DFT results

DFT (PBEsol) predicts that B8 barium monoxide has a min. optical phonon freq. at Γ (imag. as negative) of 81.00 cm⁻¹.
hybrid DFT (HSE06) gives the titanium vanadium germanide TiVGe4 (space group No. 22) a min. optical phonon freq. at Γ (imag. as negative) of 94.13 cm⁻¹.
PET-MAD-S 1.6 (machine-learned potential) gives GeSSeSn (space group No. 166) a min. optical phonon freq. at Γ (imag. as negative) of -92.20 cm⁻¹.
DFT (r2SCAN) gives nickel(II) orthosilicate spinel (+1.5% isotropic strain within the (111) plane) a min. optical phonon freq. at Γ (imag. as negative) of 162.5 cm⁻¹.
GFN1-xTB (tight binding) gives Ge2Si5C (space group Pmm2) a min. optical phonon freq. at Γ (imag. as negative) of 59.91 cm⁻¹.
DFT (r2SCAN) predicts that ordered Sn0.5Si1.5C3 (space group No. 8) (external pressure of 10 GPa) has a min. optical phonon freq. at Γ (imag. as negative) of 134.0 cm⁻¹.
DFT (PBEsol) gives TaVW2 intermetallic (space group No. 44) a min. optical phonon freq. at Γ (imag. as negative) of 146.4 cm⁻¹, an EPC constant λ of 0.330 and an electron mean free path at 300 K of 10.45 nm.
DFT (r2SCAN) predicts that greenockite (cadmium(II) sulfide) has a min. optical phonon freq. at Γ (imag. as negative) of 42.00 cm⁻¹, a Tr(κL)/3 at 300 K of 14.78 W/m-K, a phonon thermal conductivity perpendicular to the c-axis at 300 K of 14.53 W/m-K, a lattice thermal conductivity in the c direction at 300 K of 15.29 W/m-K and an isotopically pure lattice thermal conductivity κ_pure at 300 K, averaged over x, y and z of 15.57 W/m-K. Experimentally, CdS (P63mc) has a thermal conductivity of 16 W/(m K) (wurtzite, 298 K), a thermal conductivity of 14 W/(m K) (greenockite, in the basal plane) and a thermal conductivity of 16 W/(m K) (greenockite, along c).
DFT (r2SCAN) gives RbKCd2P2 (space group P-3m1) a min. optical phonon freq. at Γ (imag. as negative) of 48.35 cm⁻¹, a Tr(κL)/3 at 300 K of 2.346 W/m-K, a phonon thermal conductivity perpendicular to the c-axis at 300 K of 3.040 W/m-K, a lattice thermal conductivity in the c direction at 300 K of 0.959 W/m-K and an isotopically pure lattice thermal conductivity κ_pure at 300 K, averaged over x, y and z of 2.382 W/m-K.
HISS predicts that ScZnGaAl intermetallic (space group No. 47) has a min. optical phonon freq. at Γ (imag. as negative) of 128.9 cm⁻¹.
PET-OMAD-S (machine-learned potential) predicts that the zirconium sulfide Zr2S (space group No. 194) has a min. optical phonon freq. at Γ (imag. as negative) of 66.88 cm⁻¹.
DFT (PBEsol) predicts that FrLi3S2 (space group P-3m1) (-1% biaxial strain in the (10-10) plane) has a min. optical phonon freq. at Γ (imag. as negative) of -70.08 cm⁻¹, a mean electronic dielectric constant ε∞ of 3.107 and a directionally averaged long-wavelength refractive index of 1.763.
DFT (r2SCAN) gives CaHfO7Si2 (space group No. 5) a min. optical phonon freq. at Γ (imag. as negative) of 73.89 cm⁻¹, a mean electronic dielectric constant ε∞ of 3.107 and a directionally averaged long-wavelength refractive index of 1.763.
DFT (PBEsol) predicts that pyrochlore Lu2O7V2 (+2.4% [110] uniaxial strain) has a min. optical phonon freq. at Γ (imag. as negative) of -319.3 cm⁻¹.
DFT (PBEsol) gives the barium strontium copper oxide BaSrCu3O5 (space group No. 38) (-3% biaxial strain in (001), no Poisson relaxation) a min. optical phonon freq. at Γ (imag. as negative) of 55.37 cm⁻¹.
PET-OMat-S (machine-learned potential) predicts that Al5InAs6 (space group P-31m) has a min. optical phonon freq. at Γ (imag. as negative) of 49.70 cm⁻¹.
SevenNet-0 (machine-learned potential) predicts that ordered Sr0.75Ca0.25Cl2 (space group No. 139) has a min. optical phonon freq. at Γ (imag. as negative) of 10.20 cm⁻¹.
DFT (r2SCAN) gives the magnesium cadmium mercury sulfide Mg3Cd2HgS6 (space group No. 156) a min. optical phonon freq. at Γ (imag. as negative) of 24.24 cm⁻¹.
DFT (PBEsol) predicts that the niobium zinc carbide Nb2ZnC (space group No. 194) (-1% isotropic strain within the (10-10) plane) has a min. optical phonon freq. at Γ (imag. as negative) of 70.85 cm⁻¹.
PET-OMat-S (machine-learned potential) predicts that CGe2Si2Zr (space group No. 44) (+3% biaxial strain in (100), no Poisson relaxation) has a min. optical phonon freq. at Γ (imag. as negative) of 61.29 cm⁻¹.
DFT (PBEsol) gives KLaTl2I6 (space group R3) a min. optical phonon freq. at Γ (imag. as negative) of 21.05 cm⁻¹, a mean electronic dielectric constant ε∞ of 4.225, a directionally averaged long-wavelength refractive index of 2.055 and a ne − no of -0.029.
DFT (r2SCAN) gives ScSn intermetallic (space group No. 63) a min. optical phonon freq. at Γ (imag. as negative) of 71.97 cm⁻¹, an EPC constant λ of 0.308 and an electron mean free path at 300 K of 7.598 nm.
DFT (r2SCAN) predicts that Hf2Ti3Pt intermetallic (space group No. 166) has a min. optical phonon freq. at Γ (imag. as negative) of 72.71 cm⁻¹.
DFT (PBEsol) predicts that YRu intermetallic (space group No. 194) has a min. optical phonon freq. at Γ (imag. as negative) of 86.58 cm⁻¹, a ρph(300 K) in the ab plane of 53.20 μΩ·cm, a ρc (phonon-limited, 300 K) of 2.789 μΩ·cm, an EPC constant λ of 0.368 and an electron mean free path at 300 K of 15.43 nm.